Simulation summary

compound	symmetry	method	result
La3AlSe2	Immm	r2SCAN+rVV10	nearest neighbours (La–Se) 3.05 Å; nearest neighbours (La–Al) 3.09 Å
FeYbB4	Pbam	r2SCAN	nearest neighbours (B–B) 1.71 Å; nearest neighbours (Fe–B) 2.19 Å; nearest neighbours (Yb–B) 2.53 Å
CdSO3	P21/c	r2SCAN	nearest neighbours (S–O) 1.53 Å; nearest neighbours (Cd–O) 2.27 Å
Sc12NbC7	R-3	r2SCAN	nearest neighbours (Sc–C) 2.23 Å; nearest neighbours (Nb–C) 2.31 Å